Simulation summary

LiSbHf₂O₆ (I4̄2m, #121), at 8 gigapascals; DFT-PBEsol; V/N: 12.1 Å³/atom
GeSiO₄ (Cmmm, #65); DFT (LDA); V/N: 8.4 Å³/atom
Nb₅CN₄ (R3̄m, #166), at 9 gigapascals; DFT-r2SCAN; V/N: 10.6 Å³/atom
Fe3CoPt4Ni4 (Pmm2); DFT-PBEsol; average DOS within approximately ±0.4 eV of the Fermi level: 0.897 states/eV per atom; spin polarisation in the vicinity of the Fermi level: -51.87 %; largest local spin magnetic moment μ_spin: 3.054 μB